r2SCAN+rVV10 gives P substituting for As in Cu3AsS4 [I-42m] (1 in 4) (remark: doubtful: the average over energy may be far from the value at the Fermi level itself, and can even change the other way) a density of states within about 0.4 eV of the Fermi level of 0.143 states/eV per atom.

PBEsol gives Ti$_{6}$C$_{2}$O [P4$_{2}$/mnm] a density of states within about 0.4 eV of the Fermi level of 0.573 states/eV per atom.